Calculations on the band of the Hf-O stretch of OH bonded to Hf (mixed with the bend of OH bonded to Hf and Si; the 2nd highest in wavenumber of 3 such; one mode per cell) at the reacting site after the step O-Hf(C5H5)(OH)2* + H2O → O-Hf(OH)3* + CpH (earlier: HfCp(NMe2)3 binds at O-H and loses NMe2 as HNMe2, then H2O replaces the grafted group's NMe2 with OH, releasing HNMe2 (twice)) on α-cristobalite SiO2(101) with a single-silanol density of 4.9 nm⁻² (1.6 nm² surface cell) with rev-vdW-DF2 (remark: the product may have lower forms) yield a mean length of the bonds involved in the stretch of 1.991 Å.
Calculations on Si substituting for Ta in amorphous Ni50Ta50 (mean of the per-site values) with r²SCAN (remark: not checked against measurements; a learned potential made the glass; only 2 sites gave a value; sites were chosen for an easy hop of the host's atom) yield a hopping barrier to a neighbouring vacant Ta site of 0.64 eV.
Calculations on a rearranged configuration of F-bearing a-Al2O3 after F-for-O substitution (5.4 O nm⁻², 2 F per O) (1.11 nm² supercell) with HSE06//r2SCAN+rVV10 (remark: a rebuilt layer, which a real surface needn't reach; one patch of a glass that a learned potential made) yield a vacuum-level shift ΔE_vac from the unmodified surface, with the slab-interior potential as reference of -0.60 eV.
Calculations on the reaction SiH2I2* → SiHI2* + H* on Si-terminated TaSi2(10-12) precovered with 7.9 Br per nm² (1.53 nm² cell) with harmonic transition-state theory on r2SCAN+rVV10//rev-vdW-DF2 (remark: the same calculation in rev-vdW-DF2 missed its lab check on clean surfaces' barriers; the surface itself rearranges; an adsorbed state may be short-lived; it may split as it lands; the layer has a lower arrangement that the search missed; the layer rearranges into a higher form than its reference, and a lower one may exist; may include a further rebuilding of the surface; the barrier may be far too high, as the top wasn't joined to the reactant; no saddle, as the path falls straight to the products) yield a log10 of the forward rate constant in s⁻¹ at 200 °C of -12.0, a log10 of the forward rate constant in s⁻¹ at 300 °C of -7.8 and a log10 of the forward rate constant in s⁻¹ at 400 °C of -4.8.
With r²SCAN, we obtain for the C_Si defect near the SiO2/4H-SiC interface, polar-face model 3 (4.7 Å into the amorphous SiO2 from interface 1, the Si face, (0001), of 4H-SiC against SiO2, at a site bonded to 4 O, Fermi level at the VBM of 4H-SiC, against graphite and Si) (remark: one site in one model; not checked against measurements) an E_f (q = 0) of 7.89 eV.
With harmonic transition-state theory on optB88-vdW//rev-vdW-DF2, we obtain for the reaction Al(C2H5)2(Cp)* → Al(C2H5)2* + (Cp)* on Al-terminated RuAl(100) (remark: the same calculation in rev-vdW-DF2 missed its lab check on barriers; an adsorbate's ring lies on the surface, and has nearly left its metal) a log10 of the forward rate constant in s⁻¹ at 200 °C of 8.3, a log10 of the forward rate constant in s⁻¹ at 300 °C of 9.2 and a log10 of the forward rate constant in s⁻¹ at 400 °C of 9.9.
Calculations on Ge-Si bond oxidation of the SiGe model cluster Ge(OH)3-SiH3 by aqueous peroxyacetic acid/HF (nonconcerted oxidation, 3 additional explicit H₂O, 1 M preformed etchant complex) with PBE0-D3(BJ)/SMD//B3LYP-D4 (remark: this method missed its lab check) yield a Gibbs energy of the ninth transition state relative to the separated reactants (Ge-O forms, O-O breaks and 3 H transfers, 25 °C) of 31.6 kJ/mol and a relative Gibbs energy of the post-reaction complex (25 °C, separated reactants as zero) of -430.8 kJ/mol.
Calculations on an O atom (bonded to 1 In, 2 Ga and 1 Zn; 3.31 Å from the defect) at an O vacancy (charge +2; the missing O was bonded to 1 In, 1 Ga and 1 Zn; nearest metals Zn at 1.7 Å, Ga at 1.9 Å, In at 2.3 Å, Ga at 3.5 Å and Ga at 3.8 Å) in amorphous oxide with a metal composition of In:Ga:Zn = 2:3:1 with HSE06 on r2SCAN geometries (remark: such values missed their lab check; a learned potential made the glass) yield an electric quadrupole coupling constant C_Q of the O-17 nucleus of 2.55 MHz.
Calculations on an F atom (bonded to W, and to Hf of the surface; F-W 1.96 Å, F-surface Hf 2.36 Å) of intact adsorbed WF6 on clean (001) face of HfO2 in the monoclinic phase (surface coverage 0.95 nm⁻²) with r2SCAN ΔSCF on r2SCAN+rVV10 geometries (remark: not checked against measurements; the surface is metastable, as it has a lower form; at best metastable, as a reacted form is lower; a bond of the surface opens) yield an E_B(F 1s) − E_B(F 1s, F bonded to W in WF6 gas) of -1.67 eV, an initial-state contribution to the fluorine 1s chemical shift from fluorine bonded to tungsten in WF6 vapour of -0.37 eV and a final-state component ΔE_final of the F 1s shift from F bonded to W in WF6 gas of -1.30 eV.
Calculations on a Co(CH2CHCH2)(CO)3 adsorbate on Si-terminated CoSi2(111) bearing 8.1 Cl atoms nm⁻² (supercell area of 1.49 nm²) with rev-vdW-DF2 (remark: this method missed its lab check on clean surfaces; the surface itself rearranges) yield a ΔE_ads (negative for stable adsorption) of -0.42 eV and a shift in adsorption energy vs. the clean surface (positive if weaker) of 0.14 eV.
With r²SCAN, we obtain for Zn2SnO4 (P4122) doped to 1.5×10²¹ cm⁻³ with Ga on the Zn sublattice (6.25% of sites) (ordered array of neutral impurities, 6 nearest-neighbor O, pure host's r2SCAN lattice, local symmetry 2, spin-orbit coupling neglected) (remark: the same calculation in HSE06 missed its lab check; another form is close in energy, and other methods may prefer it) a computed carrier-induced bandgap shift at matched electron density (undoped host, uniform neutralising background) of -0.021 eV, a blue shift of the absorption edge of the undoped host at the same electron concentration in jellium of 1.362 eV, an optical mass of the pristine host at the same free-electron density with compensating jellium of 0.469 m_e and a Drude plasma frequency of the pristine host with the same electron concentration and a uniform compensating background of 2.13 eV.
With HSE06 on r2SCAN geometries, we obtain for a metal with a share of the trapped electrons at interstitial H (charge -1; with two electrons trapped on metals) in a-InGaZnO4 (cooling rate 3 K/ps) (remark: such values missed their lab check, which had only other elements; a learned potential made the glass; most sites may ionize in a larger cell; some sites aren't minima in HSE06; most sites include a lasting rearrangement of the glass; most sites are probably less stable than at charge +1) a 33-site mean of the magnitude of C_Q = eQV_zz/h for In-115 where the atom in question is In of 316 MHz, a lower end of the range of ¹¹⁵In C_Q magnitudes at 33 indium sites of 112 MHz, a maximum magnitude of the ¹¹⁵In quadrupolar coupling constant C_Q over 33 In sites of 526 MHz, a 1σ spread in the magnitude of C_Q(¹¹⁵In) across 33 In sites of 98 MHz, a mean absolute nuclear quadrupole coupling constant C_Q of indium-115 across the 8 sites with 3 bonded oxygen neighbours of 318 MHz and a mean absolute nuclear quadrupole coupling constant C_Q of indium-115 across the 18 sites with 4 bonded oxygen neighbours of 346 MHz.